## In3BiPAs3 (space group Amm2), using the TlIn3PAs3 cell parameters
DFT-PBE results
mean distance to the nearest neighbour: 2.641 Å
mean distance from the Bi site to its 4 nearest neighbours: 2.803 Å

## Li4GeSiSe6 (space group Cm), using the Li4GeSiS6 cell parameters
DFT-PBE results
mean distance to the nearest neighbour: 2.307 Å
mean distance from the Se site to its first shell of neighbours: 2.364 Å

## Cu3Ti-type SnCu3, (001) biaxial strain, ε∥ = +1.5%, ε⊥ = 0
DFT (LDA) results
mean distance to the nearest neighbour: 2.583 Å
shortest distance from Cu to its first shell of neighbours: 2.545 Å
longest distance from Cu to its first shell of neighbours: 2.947 Å

## vacancy-ordered double perovskite Cs2TeCl6 (space group Fm-3m), uniaxial [110] strain of -1.5%, laterally clamped
DFT-PBEsol results
mean distance to the nearest neighbour: 2.787 Å
shortest distance from Cs to its first shell of neighbours: 3.637 Å
longest distance from Cs to its first shell of neighbours: 3.691 Å

## Sn3Si4Ge7 (space group R3m), (0001) biaxial strain, ε∥ = +1.6%, ε⊥ = 0
DFT-PBE results
mean distance to the nearest neighbour: 2.514 Å
shortest distance from Si to its first shell of neighbours: 2.427 Å
longest distance from Si to its first shell of neighbours: 2.539 Å

## Cu2PtCo (space group Pmmm), using the CoPtNi2 cell parameters
DFT-PBEsol results
mean distance to the nearest neighbour: 2.478 Å
mean distance from the Cu site to its 12 nearest neighbours: 2.551 Å

## LiNiO2 (space group P4/mmm), +1.5% biaxial strain in the (110) plane, other dimensions held
DFT-PBE results
mean distance to the nearest neighbour: 1.947 Å
shortest distance from Li to its first shell of neighbours: 1.947 Å
longest distance from Li to its first shell of neighbours: 2.079 Å

## GaYO3 (space group R-3c), using the YAlO3 cell parameters
DFT-PBE results
mean distance to the nearest neighbour: 1.974 Å
mean distance from the Ga site to its 6 nearest neighbours: 1.925 Å

## TiSe2, sheet, +1% biaxial strain in its plane
DFT-PBE results
mean distance to the nearest neighbour: 2.572 Å
height between the outermost atoms: 3.073 Å
shortest distance from Ti to its first shell of neighbours: 2.572 Å
longest distance from Ti to its first shell of neighbours: 2.572 Å

## GeSiN2O (space group P21), +2% uniaxial strain along [010], other dimensions held
DFT-PBEsol results
mean distance to the nearest neighbour: 1.711 Å
shortest distance from O to its first shell of neighbours: 1.644 Å

## HfSiO4 (space group P2), +4.5% shear, axes [001] and [010]
DFT-PBEsol results
mean distance to the nearest neighbour: 1.710 Å
shortest distance from O to its first shell of neighbours: 1.617 Å
longest distance from O to its first shell of neighbours: 1.938 Å

## Mo3WS8 (space group Pmm2), (010) biaxial strain, ε∥ = +2%, ε⊥ = 0
PBE+D3(BJ) results
mean distance to the nearest neighbour: 2.414 Å
shortest distance from W to its first shell of neighbours: 2.411 Å
longest distance from W to its first shell of neighbours: 2.419 Å

## cubic InP (space group F-43m), uniaxial [110] strain of -2.25%, laterally clamped
DFT-PBEsol results
mean distance to the nearest neighbour: 2.522 Å
shortest distance from P to its first shell of neighbours: 2.522 Å
longest distance from P to its first shell of neighbours: 2.532 Å

## vacancy-ordered double perovskite SnCs2Cl6, uniaxial [001] strain of +2.4%, laterally clamped
DFT-PBEsol results
mean distance to the nearest neighbour: 2.721 Å
shortest distance from Cl to its first shell of neighbours: 2.449 Å
longest distance from Cl to its first shell of neighbours: 2.458 Å

## ZrFeLa2S6 (space group Fm-3m), using the La2FeTiS6 cell parameters
DFT-PBEsol results
mean distance to the nearest neighbour: 2.384 Å
mean distance from the Zr site to its 6 nearest neighbours: 2.395 Å

## ScBi2FeO6 (space group R3), +1.5% uniaxial strain along [0001], other dimensions held
DFT-PBEsol results
remark: not the ground state
mean distance to the nearest neighbour: 2.054 Å
shortest distance from Fe to its first shell of neighbours: 1.952 Å
longest distance from Fe to its first shell of neighbours: 2.163 Å